Relaxed structures from a DFT study of these cases:
- H2O adsorbed on a full inhibitor layer of (dimethylamino)dimethyl(octyl)silane (bound by SiMe2(nOct)(NMe2) → SiC12H28N* + ½ H2; 1.3 per nm²) on bare Cu(111)
- the reaction C12H28NSi* + H2O → SiMe2(nOct)(NMe2) + OH* at a full inhibitor layer of (dimethylamino)dimethyl(octyl)silane (bound by SiMe2(nOct)(NMe2) → SiC12H28N* + ½ H2; 1.3 per nm²) on bare Cu(111)

They can include metastable forms and reference structures, such as a clean host or a free molecule. Learned potentials proposed many of the starting structures, and made any amorphous part.

A slab (C24Cu108H58N2OSi2), relaxed in r2SCAN+rVV10 with the first 54 atoms held:
195
Lattice="13.0813 0 0 -6.5407 11.3288 0 0 0 30" pbc="T T F"
Cu 2.907 0 6
Cu 7.267 0 6
Cu 11.628 0 6
Cu 0.727 1.259 6
Cu 5.087 1.259 6
Cu 9.448 1.259 6
Cu -1.454 2.518 6
Cu 2.907 2.518 6
Cu 7.267 2.518 6
Cu 0.727 3.776 6
Cu 5.087 3.776 6
Cu 9.448 3.776 6
Cu -1.454 5.035 6
Cu 2.907 5.035 6
Cu 7.267 5.035 6
Cu -3.634 6.294 6
Cu 0.727 6.294 6
Cu 5.087 6.294 6
Cu -1.454 7.553 6
Cu 2.907 7.553 6
Cu 7.267 7.553 6
Cu -3.634 8.811 6
Cu 0.727 8.811 6
Cu 5.087 8.811 6
Cu -5.814 10.07 6
Cu -1.453 10.07 6
Cu 2.907 10.07 6
Cu 1.454 0 8.056
Cu 5.814 0 8.056
Cu 10.174 0 8.056
Cu -0.727 1.259 8.056
Cu 3.634 1.259 8.056
Cu 7.994 1.259 8.056
Cu 1.454 2.518 8.056
Cu 5.814 2.518 8.056
Cu 10.174 2.518 8.056
Cu -0.727 3.776 8.056
Cu 3.634 3.776 8.056
Cu 7.994 3.776 8.056
Cu -2.907 5.035 8.056
Cu 1.454 5.035 8.056
Cu 5.814 5.035 8.056
Cu -0.727 6.294 8.056
Cu 3.634 6.294 8.056
Cu 7.994 6.294 8.056
Cu -2.907 7.553 8.056
Cu 1.454 7.553 8.056
Cu 5.814 7.553 8.056
Cu -5.087 8.811 8.056
Cu -0.727 8.811 8.056
Cu 3.634 8.811 8.056
Cu -2.907 10.07 8.056
Cu 1.454 10.07 8.056
Cu 5.814 10.07 8.056
Cu 6.55 1.215 10.115
Cu 10.898 1.245 10.091
Cu 2.171 1.253 10.076
Cu -0.007 2.5 10.087
Cu 4.363 2.526 10.099
Cu 8.72 2.506 10.081
Cu 2.179 3.791 10.135
Cu 6.529 3.769 10.089
Cu 10.894 3.763 10.095
Cu -0.019 5.018 10.081
Cu 4.33 5.026 10.145
Cu 8.693 5.021 10.115
Cu -2.188 6.282 10.081
Cu 2.176 6.262 10.119
Cu 6.528 6.277 10.099
Cu 4.378 7.514 10.112
Cu 8.721 7.538 10.081
Cu 0 7.556 10.099
Cu -2.176 8.823 10.139
Cu 2.173 8.802 10.077
Cu 6.538 8.802 10.081
Cu -4.372 10.057 10.088
Cu -0.029 10.062 10.135
Cu 4.333 10.059 10.108
Cu -2.184 11.301 10.118
Cu 2.168 11.313 10.098
Cu 6.534 11.313 10.092
Cu 0.702 1.249 12.132
Cu 5.085 1.263 12.085
Cu 9.469 1.264 12.11
Cu 2.89 2.489 12.095
Cu 7.291 2.467 12.083
Cu 11.613 2.502 12.141
Cu 0.674 3.748 12.109
Cu 9.437 3.767 12.133
Cu -1.482 5.017 12.141
Cu 0.672 6.269 12.095
Cu 9.44 6.286 12.119
Cu -1.481 7.529 12.116
Cu 2.928 7.516 12.061
Cu 7.274 7.567 12.1
Cu -3.668 8.796 12.121
Cu 0.718 8.761 12.124
Cu 5.091 8.796 12.099
Cu 7.254 10.064 12.14
Cu -3.687 11.327 12.1
Cu 5.085 11.313 12.131
Cu 5.09 3.747 12.151
Cu 7.278 5.026 12.175
Cu 5.111 6.248 12.23
Cu 2.918 10.056 12.161
Cu 0.753 11.27 12.223
Cu 2.834 5.028 12.348
Cu -1.51 10.104 12.326
C 1.34 9.95 13.849
C 5.656 5.066 13.895
H 1.107 8.869 14.016
H 5.538 3.971 14.079
H 2.371 10.043 14.239
H 6.656 5.283 14.31
H 6.726 1.816 14.53
H 8.396 7.13 14.55
H 3.797 8.057 14.467
H 6.253 8.083 14.51
H 9.097 1.019 14.552
H 1.644 3.321 14.622
N 2.802 5.091 14.594
N -1.472 10.369 14.598
H -3.408 11.204 14.638
H 4.445 1.058 14.692
H 3.386 3.056 14.722
H 0.739 5.531 14.693
H -2.957 8.871 14.664
H 11.012 2.396 14.8
H 8.753 3.444 14.823
H 1.797 6.946 14.772
H -1.306 8.26 14.765
H -5.588 10.21 14.761
C 4.128 0.077 15.05
H -2.078 4.857 15.001
H 9.244 5.953 14.963
H 5.062 10.236 14.999
C 2.574 3.708 15.054
Si 4.411 5.728 15.111
C 1.685 5.911 15.094
C -1.968 9.069 15.088
Si 0.217 10.716 15.114
O 8.627 6.6 15.329
C 4.32 7.59 15.314
C 7.108 1.213 15.367
H -0.047 1.058 15.477
C 8.625 1.399 15.474
C 5.704 8.229 15.455
C 9.107 2.829 15.667
C 10.629 2.86 15.722
H -0.735 4.131 15.833
C 5.67 9.721 15.76
C 7.068 10.329 15.77
C -1.826 4.237 15.877
H 1.601 0.846 16.027
H 4.046 0.098 16.148
H 2.495 3.657 16.148
C 0.579 0.473 16.164
H 1.626 5.882 16.193
H 6.296 7.716 16.221
H 3.717 7.803 16.208
H -2.055 9.051 16.182
H 9.027 0.781 16.288
H 6.611 1.574 16.277
H -5.367 9.747 16.442
H 10.966 2.22 16.548
H -1.314 6.781 16.477
H 8.667 3.259 16.574
H 0.414 8.781 16.693
H 5.17 9.881 16.723
H 4.952 3.939 16.776
C 4.813 5.022 16.803
C 0.498 9.868 16.767
H 9.818 5.251 17.132
H 1.504 10.095 17.13
C -2.208 4.961 17.162
H 5.752 5.46 17.154
H 0.084 2.875 17.357
C -1.361 6.203 17.406
H 4.042 5.248 17.545
H -0.21 10.207 17.529
C 0.155 0.741 17.606
H -0.331 5.898 17.628
H 12.159 0.571 17.718
H -2.101 4.274 18.012
C 0.487 2.152 18.075
H 1.575 2.285 18.061
H 0.645 0.016 18.269
H -2.904 7.435 18.282
C -1.9 7.08 18.526
H -1.265 7.951 18.701
H -1.14 2.355 19.492
C -0.052 2.458 19.466
H -1.964 6.522 19.464
H 0.193 3.475 19.78
H 0.36 1.77 20.207

A slab (C24Cu108H58N2OSi2), relaxed in r2SCAN+rVV10 with the first 54 atoms held:
195
Lattice="13.0813 0 0 -6.5407 11.3288 0 0 0 30" pbc="T T F"
Cu 2.907 0 6
Cu 7.267 0 6
Cu 11.628 0 6
Cu 0.727 1.259 6
Cu 5.087 1.259 6
Cu 9.448 1.259 6
Cu -1.454 2.518 6
Cu 2.907 2.518 6
Cu 7.267 2.518 6
Cu 0.727 3.776 6
Cu 5.087 3.776 6
Cu 9.448 3.776 6
Cu -1.454 5.035 6
Cu 2.907 5.035 6
Cu 7.267 5.035 6
Cu -3.634 6.294 6
Cu 0.727 6.294 6
Cu 5.087 6.294 6
Cu -1.454 7.553 6
Cu 2.907 7.553 6
Cu 7.267 7.553 6
Cu -3.634 8.811 6
Cu 0.727 8.811 6
Cu 5.087 8.811 6
Cu -5.814 10.07 6
Cu -1.453 10.07 6
Cu 2.907 10.07 6
Cu 1.454 0 8.056
Cu 5.814 0 8.056
Cu 10.174 0 8.056
Cu -0.727 1.259 8.056
Cu 3.634 1.259 8.056
Cu 7.994 1.259 8.056
Cu 1.454 2.518 8.056
Cu 5.814 2.518 8.056
Cu 10.174 2.518 8.056
Cu -0.727 3.776 8.056
Cu 3.634 3.776 8.056
Cu 7.994 3.776 8.056
Cu -2.907 5.035 8.056
Cu 1.454 5.035 8.056
Cu 5.814 5.035 8.056
Cu -0.727 6.294 8.056
Cu 3.634 6.294 8.056
Cu 7.994 6.294 8.056
Cu -2.907 7.553 8.056
Cu 1.454 7.553 8.056
Cu 5.814 7.553 8.056
Cu -5.087 8.811 8.056
Cu -0.727 8.811 8.056
Cu 3.634 8.811 8.056
Cu -2.907 10.07 8.056
Cu 1.454 10.07 8.056
Cu 5.814 10.07 8.056
Cu 6.55 1.216 10.116
Cu 10.898 1.246 10.092
Cu 2.171 1.252 10.076
Cu -0.008 2.499 10.086
Cu 4.363 2.526 10.1
Cu 8.72 2.507 10.083
Cu 2.178 3.79 10.134
Cu 6.528 3.769 10.09
Cu 10.893 3.763 10.096
Cu -0.02 5.018 10.081
Cu 4.329 5.025 10.145
Cu 8.693 5.02 10.114
Cu -2.187 6.282 10.081
Cu 2.175 6.261 10.118
Cu 6.527 6.276 10.1
Cu 4.378 7.513 10.112
Cu 8.721 7.539 10.08
Cu 0 7.558 10.099
Cu -2.175 8.824 10.139
Cu 2.174 8.802 10.077
Cu 6.538 8.802 10.08
Cu -4.371 10.057 10.088
Cu -0.028 10.064 10.135
Cu 4.333 10.059 10.109
Cu -2.184 11.301 10.118
Cu 2.169 11.314 10.098
Cu 6.534 11.313 10.092
Cu 0.702 1.248 12.131
Cu 5.085 1.263 12.086
Cu 9.47 1.266 12.113
Cu 2.89 2.487 12.095
Cu 7.291 2.469 12.085
Cu 11.613 2.503 12.144
Cu 0.671 3.746 12.107
Cu 9.438 3.768 12.139
Cu -1.483 5.018 12.143
Cu 0.67 6.27 12.092
Cu 9.44 6.286 12.116
Cu -1.481 7.53 12.117
Cu 2.928 7.516 12.059
Cu 7.273 7.565 12.098
Cu -3.667 8.797 12.121
Cu 0.719 8.763 12.123
Cu 5.091 8.794 12.098
Cu 7.254 10.063 12.14
Cu -3.686 11.326 12.101
Cu 5.086 11.314 12.131
Cu 5.089 3.747 12.154
Cu 7.278 5.024 12.173
Cu 5.108 6.244 12.231
Cu 2.919 10.058 12.16
Cu 0.755 11.274 12.223
Cu 2.828 5.024 12.345
Cu -1.505 10.103 12.328
C 1.358 9.964 13.845
C 5.628 5.057 13.903
H 1.122 8.883 14.014
H 5.522 3.961 14.086
H 2.389 10.056 14.234
H 6.626 5.285 14.317
H 6.753 1.83 14.534
H 8.356 7.179 14.539
H 3.766 8.042 14.463
H 6.219 8.052 14.496
H 9.132 1.057 14.576
H 1.585 3.328 14.614
N 2.762 5.086 14.581
N -1.45 10.376 14.606
H -3.39 11.202 14.646
H 4.458 1.063 14.693
H 3.323 3.046 14.74
H 0.701 5.535 14.673
H 1.765 6.948 14.708
H -2.927 8.87 14.674
H -5.617 10.2 14.73
H -1.274 8.267 14.786
H 11.059 2.444 14.932
H 8.785 3.472 14.859
H 9.237 6 14.87
H 5.042 10.213 14.992
C 4.146 0.081 15.055
C 2.514 3.71 15.054
H -2.04 4.895 15.114
Si 4.371 5.713 15.111
C 1.649 5.924 15.062
C -1.941 9.075 15.1
Si 0.24 10.729 15.116
O 8.612 6.611 15.283
C 4.288 7.574 15.311
C 7.13 1.227 15.372
C 5.676 8.203 15.444
H -0.062 1.034 15.518
C 8.646 1.423 15.496
C 9.111 2.857 15.713
C 5.653 9.695 15.747
C 7.054 10.297 15.748
C 10.63 2.905 15.834
H 1.594 0.804 16.04
H -0.753 4.188 16.049
C -1.845 4.29 16.013
H 2.421 3.671 16.148
H 4.065 0.108 16.153
C 0.572 0.429 16.179
H 1.594 5.93 16.16
H 6.269 7.688 16.208
H 3.687 7.794 16.205
H -2.033 9.061 16.194
H 9.043 0.799 16.308
H 6.624 1.586 16.278
H -5.374 9.697 16.397
H 8.63 3.277 16.604
H -1.192 6.745 16.612
H 10.936 2.27 16.677
H 0.456 8.787 16.677
H 5.161 9.857 16.714
H 4.894 3.921 16.78
C 4.752 5.004 16.806
C 0.532 9.873 16.763
H 9.712 5.339 17.115
H 1.538 10.103 17.124
H 5.683 5.445 17.174
C -2.328 5.04 17.253
H 0.098 2.791 17.482
H 3.968 5.228 17.536
H -0.175 10.198 17.531
C 0.168 0.65 17.634
C -1.474 6.272 17.559
H 12.172 0.49 17.753
H 0.353 5.138 17.903
H 1.61 2.168 18.112
H -2.308 4.362 18.117
H -2.066 7.015 18.102
C 0.522 2.037 18.154
H -5.883 11.225 18.265
C -0.224 5.942 18.368
H 0.434 6.808 18.475
H -0.496 5.605 19.371
H -1.063 2.217 19.62
C 0.027 2.278 19.573
H 0.322 3.26 19.944
H 0.428 1.527 20.259

A slab (C24Cu108H56N2Si2), relaxed in r2SCAN+rVV10 with the first 54 atoms held:
192
Lattice="13.0813 0 0 -6.5407 11.3288 0 0 0 30" pbc="T T F"
Cu 2.907 0 6
Cu 7.267 0 6
Cu 11.628 0 6
Cu 0.727 1.259 6
Cu 5.087 1.259 6
Cu 9.448 1.259 6
Cu -1.454 2.518 6
Cu 2.907 2.518 6
Cu 7.267 2.518 6
Cu 0.727 3.776 6
Cu 5.087 3.776 6
Cu 9.448 3.776 6
Cu -1.454 5.035 6
Cu 2.907 5.035 6
Cu 7.267 5.035 6
Cu -3.634 6.294 6
Cu 0.727 6.294 6
Cu 5.087 6.294 6
Cu -1.454 7.553 6
Cu 2.907 7.553 6
Cu 7.267 7.553 6
Cu -3.634 8.811 6
Cu 0.727 8.811 6
Cu 5.087 8.811 6
Cu -5.814 10.07 6
Cu -1.453 10.07 6
Cu 2.907 10.07 6
Cu 1.454 0 8.056
Cu 5.814 0 8.056
Cu 10.174 0 8.056
Cu -0.727 1.259 8.056
Cu 3.634 1.259 8.056
Cu 7.994 1.259 8.056
Cu 1.454 2.518 8.056
Cu 5.814 2.518 8.056
Cu 10.174 2.518 8.056
Cu -0.727 3.776 8.056
Cu 3.634 3.776 8.056
Cu 7.994 3.776 8.056
Cu -2.907 5.035 8.056
Cu 1.454 5.035 8.056
Cu 5.814 5.035 8.056
Cu -0.727 6.294 8.056
Cu 3.634 6.294 8.056
Cu 7.994 6.294 8.056
Cu -2.907 7.553 8.056
Cu 1.454 7.553 8.056
Cu 5.814 7.553 8.056
Cu -5.087 8.811 8.056
Cu -0.727 8.811 8.056
Cu 3.634 8.811 8.056
Cu -2.907 10.07 8.056
Cu 1.454 10.07 8.056
Cu 5.814 10.07 8.056
Cu 6.548 1.216 10.118
Cu 10.896 1.246 10.091
Cu 2.173 1.251 10.077
Cu -0.008 2.498 10.084
Cu 4.364 2.525 10.103
Cu 8.717 2.507 10.08
Cu 2.18 3.788 10.134
Cu 6.525 3.772 10.089
Cu 10.893 3.762 10.092
Cu -0.019 5.02 10.078
Cu 4.328 5.027 10.148
Cu 8.698 5.022 10.11
Cu -2.19 6.281 10.081
Cu 2.177 6.261 10.118
Cu 6.523 6.28 10.101
Cu 4.375 7.515 10.113
Cu 8.718 7.536 10.084
Cu 0.002 7.56 10.098
Cu -2.178 8.822 10.134
Cu 2.175 8.804 10.078
Cu 6.538 8.8 10.083
Cu -4.371 10.059 10.087
Cu -0.03 10.063 10.141
Cu 4.334 10.059 10.105
Cu -2.181 11.299 10.126
Cu 2.165 11.316 10.097
Cu 6.533 11.313 10.089
Cu 0.704 1.247 12.126
Cu 5.082 1.258 12.1
Cu 9.464 1.272 12.111
Cu 2.894 2.482 12.097
Cu 7.284 2.481 12.083
Cu 11.61 2.503 12.141
Cu 0.668 3.744 12.101
Cu 9.44 3.767 12.133
Cu -1.48 5.013 12.135
Cu 7.282 5.028 12.148
Cu 0.675 6.275 12.091
Cu 9.439 6.284 12.13
Cu -1.476 7.522 12.099
Cu 2.921 7.519 12.066
Cu 7.269 7.563 12.11
Cu -3.675 8.792 12.113
Cu 0.729 8.769 12.129
Cu 5.09 8.799 12.097
Cu 7.253 10.063 12.137
Cu -3.682 11.324 12.109
Cu 5.084 11.319 12.126
Cu 5.089 3.757 12.157
Cu 5.099 6.25 12.237
Cu 2.921 10.068 12.152
Cu 0.747 11.277 12.228
Cu 2.819 5.017 12.346
Cu -1.515 10.076 12.339
C 1.352 10.031 13.869
C 5.561 5.194 13.964
H 1.239 8.933 14.034
H 5.557 4.096 14.133
H 6.544 5.509 14.346
H 2.363 10.235 14.263
H 3.525 8.034 14.407
H 6.238 1.691 14.46
H 1.783 3.094 14.578
H 7.794 3.643 14.641
N 2.721 4.988 14.598
H -0.886 8.032 14.644
H 5.998 8.135 14.563
H -2.63 8.297 14.593
N -1.483 10.073 14.595
H 8.756 1.396 14.7
H 3.548 3.036 14.661
H 0.622 5.161 14.726
H 4.035 0.585 14.813
H 1.494 6.699 14.789
H -5.872 10.195 14.807
H 4.735 10.272 14.81
H -3.544 10.485 14.753
H -0.364 1.102 14.965
H 10.215 3.479 15.022
C 2.665 3.575 15.016
H 9.279 5.772 15.009
C -1.692 8.673 15.014
C 1.516 5.658 15.116
Si 4.248 5.768 15.142
Si 0.134 10.673 15.113
C -2.595 10.875 15.135
C 6.688 1.2 15.336
C 4.033 7.623 15.292
C 8.115 1.729 15.532
C 5.383 8.325 15.458
C 8.165 3.248 15.597
C 5.288 9.834 15.656
C 6.668 10.475 15.723
C 0.132 0.666 15.845
H 1.173 1.014 15.803
C 9.559 3.802 15.843
C 9.607 5.324 15.96
H 2.605 3.481 16.108
H -2.43 5.64 16.094
H -1.745 8.587 16.106
H 6.068 1.472 16.201
H 1.476 5.624 16.216
H 3.385 7.839 16.152
H -2.627 10.835 16.235
H 5.94 7.89 16.299
H 8.554 1.307 16.445
H -0.699 3.236 16.441
H 7.468 3.593 16.37
H -4.378 7.916 16.432
H 7.231 10.039 16.559
H 4.706 10.051 16.56
H 0.649 8.836 16.742
H 9.967 3.357 16.759
C 0.531 9.921 16.791
H 4.92 4.097 16.892
C 4.608 5.143 16.88
H 7.704 5.683 16.911
H 11.486 1.003 17.098
C -0.517 1.203 17.116
C 8.765 5.875 17.107
H 1.474 10.335 17.156
C -0.295 2.699 17.308
H 0.782 2.899 17.314
H 5.416 5.729 17.326
C -4.132 7.367 17.349
H 3.737 5.245 17.535
H -0.236 10.144 17.538
H -3.074 7.567 17.552
H -0.119 0.664 17.986
H 9.007 5.328 18.028
H 7.042 7.725 18.323
C 8.107 7.887 18.506
H 11.096 3.028 18.632
C -0.913 3.235 18.592
H -0.782 4.316 18.683
H -4.826 8.957 18.666
H 8.362 7.372 19.436
H -0.458 2.768 19.469

A slab (C12Cu108H29NOSi), relaxed in r2SCAN+rVV10 with the first 54 atoms held:
152
Lattice="13.0813 0 0 -6.5407 11.3288 0 0 0 30" pbc="T T F"
Cu 2.907 0 6
Cu 7.267 0 6
Cu 11.628 0 6
Cu 0.727 1.259 6
Cu 5.087 1.259 6
Cu 9.448 1.259 6
Cu -1.454 2.518 6
Cu 2.907 2.518 6
Cu 7.267 2.518 6
Cu 0.727 3.776 6
Cu 5.087 3.776 6
Cu 9.448 3.776 6
Cu -1.454 5.035 6
Cu 2.907 5.035 6
Cu 7.267 5.035 6
Cu -3.634 6.294 6
Cu 0.727 6.294 6
Cu 5.087 6.294 6
Cu -1.454 7.553 6
Cu 2.907 7.553 6
Cu 7.267 7.553 6
Cu -3.634 8.811 6
Cu 0.727 8.811 6
Cu 5.087 8.811 6
Cu -5.814 10.07 6
Cu -1.453 10.07 6
Cu 2.907 10.07 6
Cu 1.454 0 8.056
Cu 5.814 0 8.056
Cu 10.174 0 8.056
Cu -0.727 1.259 8.056
Cu 3.634 1.259 8.056
Cu 7.994 1.259 8.056
Cu 1.454 2.518 8.056
Cu 5.814 2.518 8.056
Cu 10.174 2.518 8.056
Cu -0.727 3.776 8.056
Cu 3.634 3.776 8.056
Cu 7.994 3.776 8.056
Cu -2.907 5.035 8.056
Cu 1.454 5.035 8.056
Cu 5.814 5.035 8.056
Cu -0.727 6.294 8.056
Cu 3.634 6.294 8.056
Cu 7.994 6.294 8.056
Cu -2.907 7.553 8.056
Cu 1.454 7.553 8.056
Cu 5.814 7.553 8.056
Cu -5.087 8.811 8.056
Cu -0.727 8.811 8.056
Cu 3.634 8.811 8.056
Cu -2.907 10.07 8.056
Cu 1.454 10.07 8.056
Cu 5.814 10.07 8.056
Cu 6.549 1.213 10.128
Cu 2.172 1.253 10.084
Cu 10.895 1.25 10.092
Cu -0.009 2.51 10.096
Cu 4.352 2.5 10.087
Cu 8.712 2.508 10.083
Cu 2.17 3.767 10.096
Cu 6.526 3.76 10.079
Cu 10.896 3.762 10.093
Cu -0.01 5.023 10.087
Cu 4.352 5.018 10.089
Cu 8.715 5.032 10.113
Cu -2.203 6.281 10.106
Cu 2.175 6.278 10.088
Cu 6.537 6.289 10.107
Cu 4.357 7.541 10.083
Cu 8.718 7.538 10.113
Cu 0.009 7.554 10.101
Cu 2.181 8.805 10.088
Cu 6.541 8.793 10.103
Cu -4.366 10.052 10.102
Cu -0.025 10.055 10.141
Cu 4.338 10.065 10.111
Cu -2.174 11.297 10.133
Cu 2.17 11.315 10.096
Cu 6.533 11.324 10.079
Cu -2.187 8.82 10.158
Cu 2.867 0.026 12.111
Cu 11.619 0.002 12.13
Cu 0.71 1.261 12.135
Cu 5.08 1.268 12.111
Cu 9.461 1.279 12.107
Cu 2.896 2.507 12.13
Cu 7.262 2.498 12.106
Cu 11.627 2.506 12.142
Cu 9.446 3.749 12.132
Cu 0.718 3.759 12.139
Cu 5.066 3.758 12.132
Cu -1.447 5 12.136
Cu 2.893 5.004 12.139
Cu 7.233 4.975 12.11
Cu 0.732 6.254 12.125
Cu 5.055 6.258 12.13
Cu -1.419 7.508 12.088
Cu 2.922 7.498 12.099
Cu 0.751 8.768 12.136
Cu 5.054 8.8 12.12
Cu 7.218 10.1 12.107
Cu 9.467 6.219 12.198
Cu 7.164 7.528 12.169
Cu -3.66 8.863 12.155
Cu 2.919 10.071 12.166
Cu 0.757 11.287 12.222
Cu -1.484 10.081 12.348
O 8.652 7.561 13.501
C 1.416 10.093 13.872
H 1.334 8.997 14.059
H 2.419 10.334 14.267
H 6.181 1.766 14.437
H 8.478 7.516 14.448
H -2.409 8.181 14.544
H 8.692 1.575 14.639
N -1.415 10.049 14.566
H -0.652 8.064 14.663
H -3.499 10.34 14.75
H 3.995 0.497 14.806
H 7.726 3.825 14.793
C -1.523 8.636 14.992
H 9.496 5.763 15.082
Si 0.168 10.737 15.093
C -2.569 10.782 15.122
C 6.649 1.266 15.297
H 10.195 3.46 15.253
C 8.062 1.826 15.508
C 8.1 3.335 15.705
C 9.504 3.835 16.02
C 9.628 5.355 16.093
H -1.607 8.555 16.082
H 6.023 1.504 16.167
H -2.582 10.736 16.221
H 8.534 1.343 16.372
H -2.43 5.615 16.39
H -4.158 8.041 16.361
H 7.406 3.608 16.508
H 7.619 5.902 16.67
H 0.752 8.965 16.773
C 0.561 10.039 16.792
H 9.832 3.397 16.972
C 8.64 6.012 17.054
H 1.459 10.522 17.184
C -4.166 7.489 17.311
H -0.246 10.228 17.506
H -3.154 7.599 17.719
H 6.892 8.058 17.846
H 8.66 5.48 18.014
C 7.904 8.126 18.253
H -4.958 9.181 18.426
H 7.905 7.621 19.222

A molecule (C12H29NSi), relaxed in r2SCAN+rVV10:
43
C12H29NSi
Si -1.977 -1.893 0.391
C -2.222 -2.333 2.192
H -1.402 -1.967 2.813
H -2.311 -3.409 2.35
C -3.321 -2.72 -0.623
H -4.316 -2.383 -0.32
H -3.209 -2.496 -1.687
H -3.293 -3.806 -0.51
C 3.727 1.909 -2.227
C 3.353 2.049 -0.758
C 1.9 2.462 -0.555
C 1.512 2.571 0.915
C 0.086 3.068 1.153
C -1.003 2.247 0.463
C -0.976 0.762 0.809
C -2.097 -0.037 0.141
H 3.579 2.851 -2.759
H 3.107 1.154 -2.716
H 4.77 1.616 -2.352
H 3.529 1.1 -0.239
H 4.007 2.785 -0.277
H 1.72 3.422 -1.054
H 1.254 1.733 -1.058
H 1.651 1.596 1.393
H 2.209 3.251 1.417
H 0.01 4.108 0.816
H -0.107 3.082 2.231
H -1.983 2.66 0.727
H -0.918 2.356 -0.625
H -1.034 0.643 1.898
H -0.011 0.335 0.518
H -3.073 0.296 0.515
H -2.116 0.183 -0.934
C 0.197 -3.631 0.368
N -0.379 -2.379 -0.073
C 0.178 -1.942 -1.337
H 0.007 -4.458 -0.334
H 1.286 -3.536 0.469
H -0.2 -3.916 1.342
H 1.264 -1.805 -1.252
H -0.252 -0.986 -1.639
H 0.003 -2.663 -2.151
H -3.147 -1.879 2.559

A slab (C12Cu108H29NOSi), relaxed in r2SCAN+rVV10 with the first 54 atoms held:
152
Lattice="13.0813 0 0 -6.5407 11.3288 0 0 0 30" pbc="T T F"
Cu 2.907 0 6
Cu 7.267 0 6
Cu 11.628 0 6
Cu 0.727 1.259 6
Cu 5.087 1.259 6
Cu 9.448 1.259 6
Cu -1.454 2.518 6
Cu 2.907 2.518 6
Cu 7.267 2.518 6
Cu 0.727 3.776 6
Cu 5.087 3.776 6
Cu 9.448 3.776 6
Cu -1.454 5.035 6
Cu 2.907 5.035 6
Cu 7.267 5.035 6
Cu -3.634 6.294 6
Cu 0.727 6.294 6
Cu 5.087 6.294 6
Cu -1.454 7.552 6
Cu 2.907 7.552 6
Cu 7.267 7.552 6
Cu -3.634 8.811 6
Cu 0.727 8.811 6
Cu 5.087 8.811 6
Cu -5.814 10.07 6
Cu -1.454 10.07 6
Cu 2.907 10.07 6
Cu 1.454 0 8.056
Cu 5.814 0 8.056
Cu 10.174 0 8.056
Cu -0.727 1.259 8.056
Cu 3.634 1.259 8.056
Cu 7.994 1.259 8.056
Cu 1.454 2.518 8.056
Cu 5.814 2.518 8.056
Cu 10.174 2.518 8.056
Cu -0.727 3.776 8.056
Cu 3.634 3.776 8.056
Cu 7.994 3.776 8.056
Cu -2.907 5.035 8.056
Cu 1.454 5.035 8.056
Cu 5.814 5.035 8.056
Cu -0.727 6.294 8.056
Cu 3.634 6.294 8.056
Cu 7.994 6.294 8.056
Cu -2.907 7.552 8.056
Cu 1.454 7.552 8.056
Cu 5.814 7.552 8.056
Cu -5.087 8.811 8.056
Cu -0.727 8.811 8.056
Cu 3.634 8.811 8.056
Cu -2.907 10.07 8.056
Cu 1.454 10.07 8.056
Cu 5.814 10.07 8.056
Cu 6.549 1.212 10.123
Cu 2.17 1.252 10.083
Cu 10.895 1.254 10.085
Cu -0.013 2.512 10.089
Cu 4.35 2.501 10.085
Cu 8.712 2.508 10.085
Cu 2.166 3.767 10.096
Cu 6.522 3.758 10.081
Cu 10.894 3.767 10.095
Cu -0.01 5.025 10.091
Cu 4.349 5.017 10.09
Cu 8.706 5.019 10.09
Cu -2.187 6.284 10.083
Cu 2.175 6.279 10.088
Cu 6.538 6.292 10.12
Cu 4.361 7.538 10.084
Cu 8.713 7.543 10.11
Cu 0.012 7.557 10.108
Cu 2.178 8.805 10.092
Cu 6.545 8.801 10.115
Cu -4.374 10.05 10.115
Cu -0.023 10.055 10.14
Cu 4.338 10.064 10.114
Cu -2.174 11.293 10.127
Cu 2.169 11.315 10.098
Cu 6.542 11.307 10.116
Cu -2.186 8.819 10.164
Cu 2.881 0.041 12.087
Cu 11.598 0.015 12.128
Cu 0.705 1.283 12.13
Cu 5.082 1.271 12.104
Cu 9.456 1.283 12.106
Cu 2.893 2.517 12.131
Cu 7.261 2.501 12.099
Cu 11.62 2.517 12.139
Cu 0.715 3.768 12.139
Cu 5.068 3.758 12.131
Cu 9.443 3.759 12.132
Cu -1.452 5.008 12.141
Cu 2.892 5.006 12.141
Cu 7.252 4.982 12.126
Cu 5.056 6.249 12.136
Cu 9.461 6.231 12.106
Cu 0.727 6.262 12.128
Cu -1.438 7.499 12.107
Cu 2.915 7.495 12.103
Cu 0.74 8.772 12.148
Cu 5.03 8.791 12.104
Cu 7.202 7.445 12.182
Cu -3.592 8.771 12.158
Cu 2.907 10.073 12.175
Cu 7.196 10.141 12.191
Cu 0.75 11.291 12.223
Cu -1.488 10.087 12.343
O 7.943 8.783 13.471
C 1.351 10.121 13.891
H 1.258 9.027 14.084
H 2.354 10.359 14.288
H 6.033 1.779 14.429
H 7.814 8.711 14.423
H 8.553 1.723 14.598
H -2.578 8.295 14.588
N -1.496 10.113 14.568
H 7.361 3.895 14.708
H -0.828 8.097 14.692
H -3.571 10.48 14.685
H 3.971 0.605 14.754
H 8.918 6.021 14.82
H 9.869 3.787 14.961
C -1.666 8.717 15.02
Si 0.096 10.783 15.098
C -2.638 10.895 15.079
C 6.54 1.314 15.288
C 7.916 1.963 15.466
C 7.845 3.479 15.606
C 9.217 4.116 15.782
C 9.201 5.642 15.815
H -2.859 6.002 15.995
H -1.745 8.659 16.113
H 5.913 1.535 16.162
H -4.572 8.253 16.157
H -2.687 10.863 16.177
H 8.428 1.541 16.34
H 7.192 3.731 16.448
H 7.221 6.082 16.547
H 9.674 3.739 16.706
H 0.656 9.02 16.795
C 0.477 10.096 16.804
C 8.26 6.234 16.86
C 8.491 7.717 17.115
H 1.381 10.574 17.19
H -3.589 7.857 17.538
H -0.328 10.302 17.515
H 6.447 8.246 17.603
H 8.374 5.691 17.808
C 7.448 8.339 18.032
H 7.641 9.4 18.204
H 7.438 7.839 19.003
